Computed values

| Crystal | Space group | Case | Method | Remark | Result |
|---|---|---|---|---|---|
| potassium thallium oxide KTlO2 | P63/mmc | on the lattice of KInO2 | DFT-PBEsol | without LO-TO splitting | ω_max(Γ) 475 cm^-1 |
| cubic IrNiO6Sr2 | - | - | DFT (r2SCAN) | - | net spin moment 0.50 μB/atom |
| titanium zirconium tantalum sulfide TiZrTaS6 | P3m1 | - | DFT (LDA) | doubtful: it includes the strain energy of another functional's geometry | formation energy per atom -1.39 eV/atom |
| AcClS | F-43m | +1% biaxial strain in the (111) plane, other dimensions held | DFT (r2SCAN) | without LO-TO splitting | ω_max(Γ) 215 cm^-1 |